DFT results

Compound, Space group, Method, net spin moment [μB/atom]
InCr2V2Te8, "Imm2, no. 44", r2SCAN+rVV10, 0.69